With DFT-PBEsol, we obtain for BiF₆HgLi (No. 143) (under uniaxial strain of -0.5% in the [0001] direction) an energy difference ΔE with respect to the unstrained lattice of 0.075 meV/atom and a uniaxial stress σ (positive in tension) of -0.395 GPa.

Calculations on Cl₃H₄NPb (No. 146) (+3.38% [11̄00]/[0001] shear strain) with r2SCAN+SOC yield an energy difference ΔE with respect to the unstrained lattice of 0.707 meV/atom and a shear stress of 0.338 GPa.

Calculations on Hf₃N₄ (No. 12) ((001) biaxial strain, ε = -0.75%) with DFT (LDA) yield an energy difference ΔE with respect to the unstrained lattice of 1.947 meV/atom and a mean in-plane stress σ∥ (positive = tensile) of -3.345 GPa.

Calculations on Cu₅NiPt₂ (No. 139) ((100) biaxial strain, ε = +2%) with DFT-HSE06 yield an energy difference ΔE with respect to the unstrained lattice of 8.454 meV/atom and a mean in-plane stress σ∥ (positive = tensile) of 5.396 GPa.